First-principles data

monoclinic Fe3PS6 [Cm] | r²SCAN+rVV10 | net moment: 0.5 μB per atom
AlRuO3 [P21212] | r2SCAN | energy of formation: -2.0 eV per atom